Simulation summary

With GGA-PBEsol, we obtain for platinum dialuminide (space group Fm-3m) (fluorite lattice, stretched by the same strain in all directions in the (111) plane, thickness free to change) (remark: not checked against measurements; in r2SCAN an instability sets in before the peak) an ideal biaxial strength (first peak of the true stress) of 23.1 GPa and an engineering biaxial strain at the peak stress of 18 %.
With r²SCAN, we obtain for titanium monoaluminide (space group P4/mmm) (CuAu-type (L1_0), balanced biaxial tension within (100), zero stress normal to the plane) (remark: not checked against measurements; run without spin, though a magnetic state lies lower at the highest stress) an ideal biaxial strength (first peak of the true stress) of 9.96 GPa, an engineering biaxial strain at the peak stress of 10 % and a ratio of the ideal strength to the biaxial modulus of 0.052.
Calculations on tungsten monocarbide (space group P-6m2) (WC structure, (0001) biaxial tension, equal in-plane strains, zero out-of-plane normal stress) with GGA-PBEsol (remark: not checked against measurements; in r2SCAN an instability sets in before the peak) yield an ideal biaxial strength (first peak of the true stress) of 72.3 GPa and an engineering biaxial strain at the peak stress of 18 %.